Simulation summary

[r2SCAN+rVV10] PtGe(001)/MgO(100) interface (remark: this method failed a lab check: work of separation): ideal work of separation = 0.591 J m⁻²
[r2SCAN+rVV10] SnO2(110)/GeS(100) interface: ideal work of separation = 0.653 J m⁻², minimum interfacial distance = 1.99 angstrom, potential step due to the interface dipole = 1.10 eV
[r2SCAN+rVV10] Zr3GeO8(001)/monoclinic BiVO4(010) interface: ideal work of separation = 2.11 J m⁻², minimum interfacial distance = 2.21 angstrom, potential step due to the interface dipole = -0.154 eV
[r2SCAN+rVV10] KF(100)/MgIn2S4(100) interface: ideal work of separation = 0.268 J m⁻², minimum interfacial distance = 2.19 angstrom, potential step due to the interface dipole = -2.15 eV